Compound & Case & Theory & Remark & Result \\
\hline
reaction Ti(CH3)Cl3* + H* → TiCl3* + CH4* on Al-terminated γ-TiAl(110) precovered with 8.8 H per nm² & A = 1.37 nm² & RPBE//rev-vdW-DF2 & - & activation barrier from the separately adsorbed reactants 0.86 eV; energy of the transition state less that on the clean surface, both relative to the gas -0.42 eV \\
NiCl2(10-14) with a single NiCl2 unit added & reaction Ni(TMEDA)* + 2 Cl* → NiCl2(TMEDA)(g) (TMEDA = tetramethylethylenediamine) at the added Ni atom (originally bonded to 4 Cl), cell area 1.44 nm² & RPBE//r2SCAN+rVV10 & not checked against measurements & desorption energy of the etch product 0.19 eV \\
bare amorphous InGaZnO4 & recoil ejection of O from the surface, kick along the outward normal to the O atom, which has 2 O-Ga bonds to the surface and lies 0.38 Å below the highest atom, 1.16 nm² cell at 0 K & r2SCAN+rVV10 on r2SCAN geometries & not checked against measurements; a learned potential made the glass & frozen-atom removal energy (to take neutral O far away with every atom frozen) 6.28 eV \\
S substituting for Cu at the Σ5 (310)[001] symmetric tilt grain boundary in θ-CuAl2 & 1.1 solute atoms/nm² & PBEsol + Landauer transport & the same calculation in r2SCAN missed its lab check on pure metals' clean boundaries; may include another fault beside the boundary; may not be converged & specific resistance added to the clean boundary's 0.187 fΩ m²; specific resistance 0.634 fΩ m²; mean electron reflection probability 37.8 %; Landauer conductance per area 0.5955 ×10¹⁵ S/m² \\